When the (11-20) surface plane of RhCo intermetallic (P-6m2) (3.9 Å slab) is calculated with DFT-PBEsol (remark: doubtful), the density of states within about 0.2 eV of the Fermi level is 1.445 states/eV per atom. We ran vdW-DF-C09 on a (0001) surface slab of Mn3Sn intermetallic (thickness ≈ 8 Å, Ti substituted for the outermost Mn) (remark: doubtful) and found that its density of states within about 0.2 eV of the Fermi level is 0.978 states/eV per atom, its spin polarisation near the Fermi level is -1.10 % and its largest spin moment on one atom is 1.782 μB. We ran DFT-PBEsol on Heusler Co2MnSi(110) surface (3.9 Å slab) and found that its density of states within about 0.2 eV of the Fermi level is 0.927 states/eV per atom, its spin polarisation near the Fermi level is 9.59 % and its largest spin moment on one atom is 3.187 μB. When Fe2SeTe(11-20) surface (P-6m2) (6.0 Å slab) is calculated with DFT-PBE (remark: doubtful), the density of states within about 0.2 eV of the Fermi level is 0.947 states/eV per atom.